DFT results

amorphous InGaZnO<sub>4</sub>, O atom (bonded to 3 In and 1 Ga; 3.70 Å from the defect) at interstitial H (charge -1; as a hydroxyl; nearest metals Ga at 2.5 Å, Ga at 2.7 Å, In at 2.7 Å, Zn at 2.7 Å and Ga at 2.8 Å) by LAK on r2SCAN geometries (remark: such values missed their lab check; a learned potential made the glass; it may ionize in a larger cell; metals trap two of the electrons, and in HSE06 such forms are almost never as stable as charge +1; includes a lasting rearrangement of the glass) => ¹⁷O quadrupolar coupling constant C_Q 2.51 MHz